{"compound": "orthorhombic InRh3Mg2", "space_group": "Cmmm", "system": "[100] axis strained uniaxially by -2.25%", "method": "DFT-PBEsol", "remark": "without LO-TO splitting", "highest Γ-point phonon frequency [cm-1]": 323}
{"compound": "trigonal AlGaBAs3", "space_group": "P3m1", "method": "PET-OMat-S (machine-learned potential)", "remark": "without LO-TO splitting", "highest Γ-point phonon frequency [cm-1]": 610}
{"compound": "YGaAl2N4", "space_group": "Pmm2", "system": "on the lattice of ScGaAl2N4", "method": "DFT-PBEsol", "remark": "without LO-TO splitting", "highest Γ-point phonon frequency [cm-1]": 738}
{"compound": "monoclinic Al3Ti6C2N", "space_group": "Cm", "system": "ε_biax = -1.2% in the (010) plane", "method": "MACE-MPA-0 (machine-learned potential)", "remark": "without LO-TO splitting", "highest Γ-point phonon frequency [cm-1]": 653}
{"compound": "alpha-zinc pyrovanadate", "space_group": "C2/c", "system": "shear strain of +0.75% between the [010] and [100] directions", "method": "DFT-PBEsol", "remark": "without LO-TO splitting", "highest Γ-point phonon frequency [cm-1]": 964}
{"compound": "rhombohedral ordered GeS1.75Te0.25", "space_group": "R3m", "method": "DFT-HSE06", "remark": "without LO-TO splitting", "highest Γ-point phonon frequency [cm-1]": 352}
{"compound": "tetragonal In3AgAs2Se2", "space_group": "P-4m2", "method": "DFT-PBEsol", "remark": "without LO-TO splitting", "highest Γ-point phonon frequency [cm-1]": 220}
{"compound": "rhombohedral ZnCd5SSe5", "space_group": "R3", "system": "ε_biax = +0.5% in the (0001) plane", "method": "DFT-PBEsol", "remark": "without LO-TO splitting", "highest Γ-point phonon frequency [cm-1]": 269}